With a photodiode's simulation (drift-diffusion, with HSE06's gap and AMSET on r²SCAN's bands), we obtain for As₂P₃Se₉ [No. 14] (remark: for evenly absorbed light, since the calculation absorbs none) a photodiode 3 dB bandwidth of 0.79 GHz and a saturation current density J_sat of 800.6 A/cm².
Calculations on matlockite-type NdOCl with a photodiode's simulation (drift-diffusion, with HSE06's gap and AMSET on r²SCAN's bands) yield a photodiode 3 dB bandwidth of 0.25 GHz, a bandwidth-efficiency product (BEP) of 0.00 GHz, a saturation current density J_sat of 88.8 A/cm² and a quantum efficiency under 193 nm illumination of 2 %.
Calculations on OsSbS [P21/c] with a photodiode's simulation (drift-diffusion, with HSE06's gap and AMSET on r²SCAN's bands) yield a photodiode 3 dB bandwidth of 1.94 GHz, a bandwidth-efficiency product (BEP) of 1.94 GHz, a saturation current density J_sat of 188.6 A/cm² and a quantum efficiency under 355 nm illumination of 100 %.
Calculations on Ag₂ZnSnS₄ [No. 121] with a photodiode's simulation (drift-diffusion, with HSE06's gap and carriers and r²SCAN's spectrum) (remark: for evenly absorbed light, since the calculation absorbs none) yield a photodiode 3 dB bandwidth of 3.24 GHz and a saturation current density J_sat of 473.7 A/cm².
Calculations on ZrSnSe4 [P-3m1] (wavelength: 780, thickness: 2000, diameter: 20, bias: 3, gap: HSE06, bands: semilocal) with a photodiode's simulation (drift-diffusion, with HSE06's gap and AMSET on r²SCAN's bands) (remark: for evenly absorbed light, since the calculation absorbs none) yield a photodiode 3 dB bandwidth of 2.47 GHz and a saturation current density J_sat of 874.5 A/cm².
Calculations on HfZr₃O₈ [No. 2] (wavelength: 193, thickness: 1000, diameter: 30, bias: 2, gap: HSE06, bands: semilocal) with a photodiode's simulation (drift-diffusion, with HSE06's gap and AMSET on r²SCAN's bands) yield a photodiode 3 dB bandwidth of 5.50 GHz, a quantum efficiency under 193 nm illumination of 100 %, a bandwidth-efficiency product (BEP) of 5.50 GHz and a saturation current density J_sat of 1337.4 A/cm².
Calculations on SrSCl [No. 64] (wavelength: 160, thickness: 2000, diameter: 50, bias: 3, gap: HSE06, bands: semilocal) with a photodiode's simulation (drift-diffusion, with HSE06's gap and AMSET on r²SCAN's bands) yield a photodiode 3 dB bandwidth of 0.31 GHz, a quantum efficiency under 160 nm illumination of 100 %, a bandwidth-efficiency product (BEP) of 0.31 GHz and a saturation current density J_sat of 14.2 A/cm².
With a photodiode's simulation (drift-diffusion, with HSE06's gap and AMSET on r²SCAN's bands), we obtain for Ag₂InGaO₄ [No. 164] a photodiode 3 dB bandwidth of 1.24 GHz, a bandwidth-efficiency product (BEP) of 0.62 GHz, a saturation current density J_sat of 218.5 A/cm² and a quantum efficiency under 355 nm illumination of 50 %.
With a photodiode's simulation (drift-diffusion, with HSE06's gap and AMSET on r²SCAN's bands), we obtain for Ba₄PtO₆ [No. 167] a photodiode 3 dB bandwidth of 0.19 GHz, a bandwidth-efficiency product (BEP) of 0.19 GHz, a saturation current density J_sat of 19.7 A/cm² and a quantum efficiency under 248 nm illumination of 100 %.
With a photodiode's simulation (drift-diffusion, with HSE06's gap and AMSET on r²SCAN's bands), we obtain for HfZr₂N₄ [No. 62] (wavelength: 430, thickness: 500, diameter: 20, bias: 1.2, gap: HSE06, bands: semilocal) a photodiode 3 dB bandwidth of 9.77 GHz, a quantum efficiency under 430 nm illumination of 98 %, a bandwidth-efficiency product (BEP) of 9.57 GHz and a saturation current density J_sat of 7922.6 A/cm².
With a photodiode's simulation (drift-diffusion, with HSE06's gap and carriers and r²SCAN+rVV10's spectrum), we obtain for Cd₅Se₄S [No. 156] a photodiode 3 dB bandwidth of 10.79 GHz, a bandwidth-efficiency product (BEP) of 1.30 GHz, a saturation current density J_sat of 2677.1 A/cm² and a quantum efficiency under 850 nm illumination of 12 %.
Calculations on chalcopyrite CuAlTe₂ (wavelength: 580, thickness: 600, diameter: 10, bias: 0.5, gap: HSE06, bands: semilocal, shift: -0.27) with a photodiode's simulation (drift-diffusion from r²SCAN+rVV10 and HSE06, with an input set by hand) (remark: with an input set by hand) yield a photodiode 3 dB bandwidth of 41.29 GHz, a quantum efficiency under 580 nm illumination of 79 %, a bandwidth-efficiency product (BEP) of 32.46 GHz and a saturation current density J_sat of 8181.8 A/cm².
Calculations on BaY2Si2O7F2 [P-1] with a photodiode's simulation (drift-diffusion, with HSE06's gap and AMSET on r²SCAN's bands) (remark: for evenly absorbed light, since the calculation absorbs none) yield a photodiode 3 dB bandwidth of 0.08 GHz and a saturation current density J_sat of 22.0 A/cm².
Calculations on LaGaSe₂ [No. 6] with a photodiode's simulation (drift-diffusion, with HSE06's gap and AMSET on r²SCAN's bands) yield a photodiode 3 dB bandwidth of 10.17 GHz, a bandwidth-efficiency product (BEP) of 10.17 GHz and a saturation current density J_sat of 1089.9 A/cm².
With a photodiode's simulation (drift-diffusion from r²SCAN and HSE06, with an input set by hand), we obtain for CdIn2GeN4 [I-42m] (wavelength: 850, thickness: 600, diameter: 5, bias: 1.2, gap: HSE06, bands: hse06, shift: 0.15) (remark: with an input set by hand) a photodiode 3 dB bandwidth of 29.04 GHz, a quantum efficiency under 850 nm illumination of 64 %, a bandwidth-efficiency product (BEP) of 18.69 GHz and a saturation current density J_sat of 10694.0 A/cm².
Calculations on AgAlBr₄ [No. 112] with a photodiode's simulation (drift-diffusion, with HSE06's gap and AMSET on r²SCAN's bands) (remark: for evenly absorbed light, since the calculation absorbs none) yield a photodiode 3 dB bandwidth of 0.14 GHz and a saturation current density J_sat of 16.3 A/cm².